Computed values

PET-MAD-S 1.6 (machine-learned potential) run on trigonal InAl2As3 (space group P3m1), at the lattice parameters of InAl2Sb3 finished: bulk modulus = 22 GPa
vdW-DF-cx run on Sr4ICl7 (space group Pm) finished: computed smallest direct gap = 4.569 eV
rVV10 run on rocksalt SnTe (remark: doubtful: the cell's symmetry or starting geometry may have kept it from a lower structure) finished: bulk modulus = 41 GPa [experiment: bulk modulus = 44.7 GPa (cubic, single crystal, 150 K, from single-crystal elastic constants)]
DFT (PBEsol) run on trigonal ordered GaP0.5As0.5 (space group P3m1), +2.4% (0001) biaxial strain, out-of-plane dimension fixed finished: computed smallest direct gap = 0.521 eV [experiment: GaP0.5As0.5 (alloy, F-43m): smallest direct gap = 2.04 eV (polycrystal, 1e+17 carriers per cm³, 300 K, electroreflectance)]